crystal & space group & functional & result \\
\hline
NdAgTe2 & P-421m & r²SCAN+rVV10 & mass per unit volume 6.72 g/cm^3; formation energy with respect to competing phases 52 meV atom⁻¹ \\
Ru₃Pb₃O₁₀ & P3̄m1 & r²SCAN & mass per unit volume 8.76 g/cm^3; formation energy with respect to competing phases -4 meV atom⁻¹; cohesive energy per atom 4.73 eV per atom; density of states at the Fermi energy 0.25 per eV per atom \\